diffusion of F toward the bulk at the Al-terminated θ-CuAl<sub>2</sub>(001) surface, 9.6 at./nm² of adsorbed F (7 per simulation cell), surface-to-subsurface migration of the weakest-bound atom between its most stable sites, final depth up to 2.15 Å, others as surface spectators / RPBE on rescaled rev-vdW-DF2 geometries (remark: not checked against measurements; the layer reconstructs the surface, and other reconstructions may be lower; a whole plane shifted sideways, so it may depend on the slab's size; the saddle leads to a state with a displaced host atom) / zero-point-exclusive overall barrier height: 1.52 eV
F penetration into Mo(111), 5.8 at./nm² of adsorbed F (3 per simulation cell), surface-to-subsurface migration of the weakest-bound atom between its most stable sites, final depth up to 2.15 Å, others as surface spectators / RPBE on rescaled rev-vdW-DF2 geometries (remark: not checked against measurements; metastable, as a structure with another adatom moved lies lower; a lower route may have been missed) / zero-point-exclusive overall barrier height: 5.84 eV
hydroxylated β-Ga<sub>2</sub>O<sub>3</sub>(010) surface (5.8 terminal OH nm⁻², 5.8 bridging OH nm⁻²), reaction O-In(NMe2)2* + H2O → O-In(NMe2)(OH)* + HNMe2 (co-reactant's ligand exchange; following O-H* + In(NMe2)3 → O-In(NMe2)2* + HNMe2; the grafted In is bonded to one O and two OH of the surface), surface supercell of 1.37 nm² / ωB97M-V//r2SCAN+rVV10 (remark: r2SCAN+rVV10 missed its lab check on barriers; a barrierless path may exist; a higher saddle may lie on the way; other bonds change too; the path ends above the lowest product, and the step's own rise may be far lower; the saddle covers only a later part of the step) / energetic span δE, max(E<sub>j</sub> − E<sub>i</sub>) with state j after state i, desorption included: 1.26 eV
InF3(01-12), ligand transfer F* + SiCl2(CH3)2 → Cl* + SiFCl(CH3)2, which hands Cl to a top In atom (originally bonded to 6 F), 1.17 nm² cell / ωB97M-V//r2SCAN+rVV10 (remark: r2SCAN+rVV10 missed its lab check on barriers; a more strongly bound state lies off this path) / highest overall barrier between any state and a later state, with the desorption step counted: 0.45 eV
fluorinated monoclinic HfO2(-111), with 18.3 F per nm², ligand transfer F* + SiFCl3 → Cl* + SiF2Cl2, which hands Cl to a top Hf atom (originally bonded to 5 F and 3 O), 1.31 nm² cell / r2SCAN+rVV10 (remark: this method missed its lab check on barriers; other bonds change too; the barrier may be largely the molecule's release from another site; the product has a lower form; the starting site has a lower form; the surface is metastable, as it has a lower form) / highest overall barrier between any state and a later state, with the desorption step counted: 1.33 eV
bare tetragonal SrTiO3(001), TiO2-ended, etch step *OH + *OH → *O + H2O(g) (H2O forming from OH and a neighbouring OH; once the site has reacted with 2 HF), 1.21 nm² cell / ωB97M-V//r2SCAN+rVV10 (remark: not checked against measurements; a higher saddle may lie on the way; the initial surface may have a lower form) / highest overall barrier between any state and a later state, with the desorption step counted: 1.38 eV
α-AlF<sub>3</sub>(01-12) at its fivefold-coordinated site, ligand transfer F* + SiCl3(CH3) → Cl* + SiFCl2(CH3), which hands Cl to a top Al atom (originally bonded to 5 F), cell area 1.92 nm² / rev-vdW-DF2//r2SCAN+rVV10 (remark: r2SCAN+rVV10 missed its lab check on barriers; a more strongly bound state lies off this path; the ligand ends on another atom) / highest overall barrier between any state and a later state, with the desorption step counted: 0.56 eV
inward hopping of N at the Al termination of NiAl(100), 1.5 N/nm², most stable site at depth ≤ 2.15 Å → most stable site at 2.15–4.3 Å depth / rev-vdW-DF2 (remark: not checked against measurements; run without spin, though it may be magnetic) / zero-point-exclusive overall barrier height: 1.02 eV / zero-point vibrational energy (ZPVE) correction to the barrier height: -0.02 eV / frequency factor at 300 °C: 7.2e+12 s⁻¹